Calculated properties

## diffusion of the N vacancy along the (0001) twin boundary in WC-type TaN
DFT (r2SCAN) results
remark: not checked against measurements
segregation energy relative to the same defect in bulk TaN (negative = favourable): -1.77 eV